{"formula": "orthorhombic RuNiSi2(100) surface", "sg": "Pmn21, orthorhombic", "case": "6.0 Å slab", "xc": "PBEsol", "E_vac − E_F [eV]": 4.77}
{"formula": "trigonal HfZrTaSe6", "sg": "P312, trigonal", "case": "2D form, 2-layer-thick film", "xc": "LDA", "E_vac − E_F [eV]": 5.29}
{"formula": "Zr2InC MAX phase(10-10) surface", "case": "8.7 Å slab", "xc": "PBEsol", "E_vac − E_F [eV]": 3.64}
{"formula": "tetragonal LaIrP(110) surface", "sg": "I41md, tetragonal", "case": "7.3 Å slab", "xc": "r2SCAN", "E_vac − E_F [eV]": 3.39}
{"formula": "hexagonal WCu5(10-10) surface", "sg": "P6322, hexagonal", "case": "3.9 Å slab", "xc": "PBEsol", "E_vac − E_F [eV]": 4.21}
{"formula": "trigonal HfTe2", "sg": "P-3m1, trigonal", "case": "2D form, 4-layer-thick film", "xc": "LDA", "E_vac − E_F [eV]": 5.04}
{"formula": "MgPb", "case": "(100)-oriented film, approximately 11 Å thick, indexed in the unit cell of the ordered structure", "xc": "PBEsol", "E_vac − E_F [eV]": 3.82}
{"formula": "TaS2", "case": "Cl at the S position (ClS) in a sheet, substitution level 1/24", "xc": "PBE", "E_vac − E_F [eV]": 5.27}